First-principles data

Within DFT (r2SCAN), a freestanding sheet of ordered SnS0.5Se0.5 (remark: doubtful) is found to have an EA of 3.16 eV.